DFT results

Formula  Space group  Theory  D(E) averaged from about 0.4 eV below to about 0.4 eV above E_F [states/eV per atom]
Sc2SbBi  R-3m  WC  0.223